Calculated properties

Within r²SCAN+rVV10, a C atom (in C12H30N4W; bonded to N and 3 C; C-N 1.51 Å, C-C 1.53 to 1.54 Å) of reacted W(NtBu)2(NMe2)2 (turned into C12H31N4OW (with OH from the slab, on Hf and O)) on hydroxylated monoclinic HfO2 (-111) facet with 2.3 terminal OH and 2.3 μ-OH groups per nm² (coverage 0.57 per nm²) (remark: other products may be lower) is found to have a Δz above the uppermost heavy atom of the adsorbate-free surface of 1.9 Å.

Within r²SCAN+rVV10, an N atom (in C10H29N5Ta; bonded to 2 C and Ta; N-C 1.45 to 1.46 Å, N-Ta 2.06 Å; one of 2 alike) of reacted Ta(NMe2)5 (split into C8H23N4Ta (on N and Si), H (on N) and C2H6N (on Si)) on pristine (0001) facet of β-phase Si3N4 (coverage 0.67 per nm²) (remark: the surface is metastable, as it has a lower form; other products may be lower) is found to have a Δz above the uppermost heavy atom of the adsorbate-free surface of 3.6 Å.

Within r²SCAN+rVV10, an N atom (bonded to 2 C and Ta; N-C 1.45 Å, N-Ta 1.98 Å) of intact adsorbed Ta(NMe2)5 on clean C54-TiSi2(001) slab (coverage 0.64 per nm²) (remark: the thin slab distorts; the surface is metastable, as it has a lower form; at best metastable, as a reacted form is lower) is found to have a Δz above the uppermost heavy atom of the adsorbate-free surface of 6.2 Å.